{"compound": "reaction Ru(acac)2(CO)2* → Ru(CH3C(O)CC(CH3)O)(acac)(CO)2* + H* on Al-terminated RuAl(100) precovered with 14.9 Al per nm²", "system": "1.61 nm² cell, acac: acetylacetonate", "method": "rev-vdW-DF2", "remark": "this method missed its lab check on clean surfaces' barriers; the layer is metastable; the clean surface was searched harder than the layer; it binds differently on the clean surface", "ΔEa,app (covered − clean), with gas-phase reference states [eV]": 3.30}
{"compound": "non-crystalline In–Ga–Zn oxide with [In]:[Ga]:[Zn] = 1:4:1", "system": "Zn atom (with a share of the trapped electrons; neighbours O at 1.90, 1.96 and 2.10 Å; nearest metal In at 2.61 Å; 3.37 Å from the defect) at interstitial H (charge -1; as a hydroxyl; nearest metals Ga at 2.2 Å, Ga at 2.7 Å, Ga at 2.7 Å, Ga at 2.8 Å and In at 3.0 Å)", "method": "r2SCAN ΔSCF", "remark": "not checked against measurements; a learned potential made the glass; metals trap two of the electrons, and in HSE06 such forms are almost never as stable as charge +1; includes a lasting rearrangement of the glass; without the cell's charged background, about 0.2 eV higher per unit of positive charge", "EB(Zn 2p) − ⟨EB(Zn 2p, defect-free film)⟩ [eV]": -0.36}
{"compound": "O vacancy near the interface of orthorhombic Hf₀.₅Zr₀.₅O₂(100) on amorphous Al₂O₃", "system": "in the amorphous Al₂O₃, 0.7 Å away from interface 1", "method": "HISS", "remark": "one site in one model; shallow levels aren't counted; a lower structure may be missing", "lowest-formation-energy charge state at the VBM of orthorhombic Hf₀.₅Zr₀.₅O₂ [e]": 2, "lowest-formation-energy charge state at the CBM of orthorhombic Hf₀.₅Zr₀.₅O₂ [e]": 0.00}
{"compound": "gas-phase dissociation CoCp(CO)(NCMe)⁺ → CoCp(NCMe)⁺ (rearranged) + CO", "system": "NCMe: acetonitrile", "method": "ωB97M-V//ωB97X-D3(BJ)", "remark": "not checked against measurements; the double hybrid and the other functionals disagree", "reaction energy for dissociation at 0 K [eV]": 0.96}
{"compound": "bare RuO₂(110) surface", "system": "ordered monolayer of the phosphonic acid C8H19O3P (R-PO(OH)2 → RPO3H* + H*, R = octyl, H* on a surface anion), 1-molecule cell, 2.55 molecules/nm²", "method": "BEEF-vdW on rev-vdW-DF2 geometries", "remark": "not checked against measurements; r2SCAN+rVV10's magnetism here may be an artefact; without spin, though the layer may be magnetic", "grafting energy per molecule from the vapour onto the ungrafted surface (favourable when negative) [eV]": -3.40}
{"compound": "cubic boron arsenide", "space_group": "F4̄3m", "system": "Coᵢ center, +1 charge state with 2 unpaired e⁻, excluding scattering by free carriers", "method": "PBEsol (partly with r2SCAN force constants) + T-matrix and Boltzmann transport", "remark": "the same calculation in r2SCAN missed its lab check on dopants that give free carriers; leaves out scattering by the defect's spin or reorientation; from a small supercell, whose images affect the defect strongly", "critical defect density nc for a 10% loss of lattice thermal conductivity (LTC) at 300 K [cm⁻³]": 5.1e+17, "critical defect density nc for a 50% loss of lattice thermal conductivity (LTC) at 300 K [cm⁻³]": 5.6e+18}
{"compound": "the reaction Al(N(CH3)2)3* → Al(N(CH3)2)2* + N(CH3)2* on Al/Ni-terminated NiAl(110) precovered with 3.0 (EtCp) per nm²", "system": "1.64 nm² cell", "method": "r2SCAN+rVV10//rev-vdW-DF2", "remark": "the same calculation in rev-vdW-DF2 missed its lab check on clean surfaces' barriers; the layer rearranges into a higher form than its reference, and a lower one may exist", "ETS − E(gas-phase reactant) [eV]": 1.01}
{"compound": "the aqueous cleavage of the Sc-O bond of ScCl2(H2O)-OSc(OH)2(H2O) (a cluster model of Sc2O3) by F⁻", "system": "3 further explicit waters, etchant at 1 mol/L, an alternative to the lowest path found, a path on which the metal first binds the new group", "method": "ωB97M-V/C-PCM//B3LYP-D4", "remark": "this method missed its lab check; the metal has fewer neighbors than in many solids, so may react far more easily than its film; the metal may hold too few waters; ωB97M-V's barriers on metals are below measured ones; forms with a further bridge, which can be much lower, were left out", "largest free energy barrier at 25 °C measured from the reactants or any preceding minimum [kJ mol⁻¹]": 65.0}
{"compound": "hydroxylated m-HfO₂(1̄11) slab with 2.3 singly coordinated and 2.3 bridge-bonded OH groups per nm² of surface", "system": "surface Hf atom (bonded to 6 O, and to N of the adsorbate; 1.5 Å below the adsorbate-free surface's top heavy atom; one of 2 alike) beside intact adsorbed Mo(NtBu)2(NMe2)2, surface concentration Γ = 0.57 nm⁻²", "method": "r2SCAN+rVV10", "shortest Hf–O bond [Å]": 2.05, "length of the longest hafnium–oxygen bond [Å]": 2.21, "distance from surface Hf to the bonded N atom of the adsorbate [Å]": 2.35}
{"compound": "cubic boron nitride", "space_group": "F4̄3m", "system": "Pᵢ center, charge state +1", "method": "PBEsol (partly with r2SCAN force constants) + T-matrix", "remark": "not checked against measurements; the defect's scattering is probably a little low; a charged defect's resonance can depend on the cell's size", "lowest frequency of resonant phonon scattering, identified from phase shifts, sharp or broad [THz]": 5.8}
{"compound": "a free-standing (0001) film of 7 cation layers cut from wurtzite (P63mc) ZnO", "system": "2×2 cell, with 2 × (OH⁻ added on the positive face and H⁺ added on the negative face), doped with 2 N for O and 1 O vacancy per 36 Å² cell, dopants in the outermost cation layer at the polarization's positive face", "method": "r2SCAN+rVV10", "remark": "not checked against measurements", "average number of cations bonded to N": 4, "mean N bond distance [Å]": 1.940, "mean Bader charge qB of nitrogen [e]": -1.44, "mean number of cations bound to NH2": 2, "mean bond length of NH2 [Å]": 2.04, "mean Bader charge of NH2 [e]": -0.55}
{"compound": "wurtzite ZnO doped with Sn (4.17% of cation sites), charge-compensated by cation vacancies (4.17% of cation sites)", "system": "stress-free, one Zn₄₄Sn₂O₄₈ SQS, homogeneous ferroelectric reversal along the path through the layered-hexagonal nonpolar reference", "method": "HSE06 on r2SCAN+rVV10 geometries", "remark": "not checked against measurements", "polarisation switching barrier [meV per formula unit]": 74.8}